Simulation summary

compound	case	theory	remark	quadrupole interaction constant C_Q of the ⁷¹Ga nucleus [MHz]
am-InGaZnO4	Ga atom (bonded to 4 O and 1 H; to 4 O without the defect; 1.71 Å from the defect) at interstitial H (charge -1; as H on metal; nearest metals Zn at 1.7 Å, Ga at 1.7 Å, Zn at 2.7 Å, Ga at 3.2 Å and Ga at 3.2 Å)	LAK on r2SCAN geometries	such values missed their lab check; a learned potential made the glass; usually not the lowest form at this charge	18.1